First-principles data

aqueous [Hf(C5H7O2)2(OH)2(H2O)], pentagonal bipyramidal, singlet, ligand bound by 4 carbonyl O; ligand, in any protonation state: acetylacetonate by B3LYP-D4/C-PCM with 12 explicit outer waters -> average Hf–O_carbonyl distance 2.197 angstrom, average Hf–O distance to the hydroxo ligands 2.063 angstrom, mean Hf–O(H2O) bond length 2.266 angstrom, number of H-bonds donated to outer-shell waters 3, no. of H-bonds accepted from outer H₂O 6